Simulation summary

Crystal	Case	Theory	Remark	Binding energy of N relative to a free N atom (positive if bound), charge state 0 before and after binding [eV]
O-deficient site (V_O) with added N close to the a-HfO2/a-InGaZn4O7 interface	6.7 Å into the amorphous InGaZn4O7 from interface 1	r²SCAN	one site in one model; not checked against measurements	4.10